First-principles data

crystal & space group & case & theory & remark & result \\
\hline
TaNbC & P3m1 & neutral Ta-on-Nb antisite, 27-atom cell, from the pure elements & PET-OMat-S (machine-learned potential) & - & ΔE$_{f}$ -0.19 eV \\
Ru2Sn3Pb & Fmm2 & - & DFT (r2SCAN) & - & E$_{form}$ 0.00 eV atom⁻¹ \\
monoclinic Cu$_{8}$Au$_{2}$Ge(110) surface & C2/m & 9.6 Å film & hybrid DFT (HSE06) & - & density of electronic states g(E) within roughly 0.2 eV on either side of the Fermi level 0.279 states/eV per atom \\
rhombohedral Ni$_{3}$Ir$_{2}$ & R$\bar{3}$m & - & DFT (PBEsol) & - & compression modulus 280 GPa \\
tetragonal AlAu & I4/mcm & Si at the Al position, 1 in 16 & DFT (PBEsol) & - & energy of substitution 0.36 eV \\
cubic Zn$_{2}$Ti$_{3}$N(001) surface & P4$_{1}$32 & 8.4 Å film & DFT (r2SCAN) & - & density of electronic states g(E) within roughly 0.2 eV on either side of the Fermi level 0.951 states/eV per atom \\
orthorhombic Cd$_{2}$Zn$_{6}$SeTe$_{7}$ & Pmm2 & - & hybrid DFT (HSE06) & - & strong optical absorption onset E$_{onset}$ at 10 μm⁻¹ 3.013 eV; 589 nm reflectivity 24.57 %; refractive index n (λ = 589 nm) 2.960; refractive index n (λ = 193 nm) 1.735 \\
Ag5Cu3 & C2/m & (100) surface, 13.5 Å film & DFT (LDA) & - & density of electronic states g(E) within roughly 0.2 eV on either side of the Fermi level 0.314 states/eV per atom \\
ilmenite-type TiMgO$_{3}$ & - & Bi at the Mg position, 1 in 8 & DFT (PBEsol) & - & net spin magnetic moment per cell 1 Bohr magnetons; max. atomic spin moment m$_{s}$ 0.269 Bohr magnetons \\
USeO5 & P21/m & sheet, 2 layers & r²SCAN+D3(BJ) & - & average distance from each atom to its closest neighbor 1.731 Å; thickness excluding van der Waals radii 8.679 Å; average interlayer distance d 5.394 Å \\
hexagonal AuPdO$_{2}$ & P6$_{3}$/mmc & Ga at the Au position, 1 in 8 & r²SCAN+SOC & - & energy of substitution -1.11 eV \\
beta-SrHN(001) surface & - & 11.1 Å film & DFT (PBEsol) & - & ionization potential 2.45 eV \\
orthorhombic GaAgSr$_{2}$(010) surface & Amm2 & 6.8 Å film & r²SCAN+SOC & - & density of electronic states g(E) within roughly 0.2 eV on either side of the Fermi level 0.769 states/eV per atom \\
trigonal Al$_{2}$W$_{3}$Ti$_{3}$C$_{4}$ & P3m1 & - & MVS & - & density of electronic states g(E) within roughly 0.4 eV on either side of the Fermi level 0.424 states/eV per atom \\
PbCd7S8 & Amm2 & neutral Cd vacancy (site 3 of 4), 32-atom cell & PBEsol+D3(BJ) & doubtful & net spin magnetic moment per cell 0.113 Bohr magnetons; max. atomic spin moment m$_{s}$ 0.016 Bohr magnetons \\
Pd4Ag & R-3m & (10-11) surface, 4.8 Å film & hybrid DFT (HSE06) & - & computed bandgap 0.00 eV \\
tetragonal CoAgCuCa$_{2}$O$_{2}$S$_{2}$ & I$\bar{4}$m2 & - & DFT (PBEsol) & - & crystallographic density D$_{x}$ 5.197 g/cm^3; average distance from each atom to its closest neighbor 2.309 Å; mean Cu–neighbor distance (8 nearest neighbors) 2.612 Å; mean Ag–neighbor distance (8 nearest neighbors) 2.612 Å \\
orthorhombic CoRu$_{2}$Sc$_{3}$ & Cmmm & - & DFT (PBEsol) & - & Debye temperature Θ$_{D}$ from the average sound velocity 397.9 K \\
Hf5Fe4Pd & P4/mmm & (101) surface, 9.1 Å film & HSE12s & doubtful: it includes the strain energy of another functional's geometry & surface energy 1.26 J/m^2 \\
Ba4PI5 & C2/m & (100) surface, 10.1 Å film & hybrid DFT (HSE06) & - & computed lowest direct bandgap 2.560 eV \\
Ni3Fe & P4/mmm & Li substituting for Ni (next to 12 Ni), 1 in 24 & DFT (r2SCAN) & - & energy of substitution 0.11 eV \\
tetragonal La$_{5}$As$_{4}$Bi & I4/mmm & neutral La vacancy (next to 5 As and 1 Bi), 30-atom cell & DFT (LDA) & - & density of electronic states g(E) within roughly 0.4 eV on either side of the Fermi level 0.242 states/eV per atom \\
orthorhombic RuLa$_{3}$ & Pnma & Os at the Ru position, 1 in 8 & PET-OMat-S (machine-learned potential) & - & energy of substitution 0.25 eV \\
monoclinic Sn$_{3}$Se$_{4}$ & C2/m & - & r²SCAN+rVV10 & - & mean atomic volume 27.5 Å³ per atom \\
Pd3Se8 & R-3 & Cu substituting for Pd, 1 in 9 & HSE03 & - & density of electronic states g(E) within roughly 0.4 eV on either side of the Fermi level 0.453 states/eV per atom \\
CuBS2 & I-42d & Sb substituting for B, 1 in 8 & DFT (r2SCAN) & - & lattice parameter along the a axis 5.043 Å; cell length c 9.503 Å; mean dopant-site bond length (CN = 4) 2.541 Å; volumetric strain based on volume per atom 7.421 % \\
orthorhombic InZnZr$_{2}$ & Pmmm & - & hybrid DFT (HSE06) & - & computed bandgap 0.00 eV \\
Sc3IrGa3 & C2/m & neutral Sc vacancy (9-fold site), 42-atom cell & DFT (PBEsol) & - & density of electronic states g(E) within roughly 0.4 eV on either side of the Fermi level 0.703 states/eV per atom \\
trigonal PtCaGe & P31m & neutral Ca-on-Pt antisite (next to 6 Ca and 3 Ge), 27-atom cell, from the pure elements & DFT (PBEsol) & - & ΔE$_{f}$ 2.95 eV \\
rhombohedral HfSc$_{4}$N$_{4}$(10$\bar{1}$1) surface & R$\bar{3}$m & 11.0 Å film & DFT (PBEsol) & - & work function 3.45 eV \\
tetragonal Pt$_{4}$Mo & I4/mmm & Ag at the Pt position (next to 12 Pt), 12.5% Ag & DFT (r2SCAN) & - & density of electronic states g(E) within roughly 0.4 eV on either side of the Fermi level 0.793 states/eV per atom \\
AlAu$_{2}$Ca$_{2}$ & - & film with its surfaces parallel to the (100) planes, about 15 Å thick (on the ordered crystal's own axes), with Hg for the outermost Au & DFT (PBEsol) & - & average distance from each atom to its closest neighbor 2.813 Å; thickness excluding van der Waals radii 12.83 Å; distance from a substituted site to the nearest host atom in the film 2.756 Å \\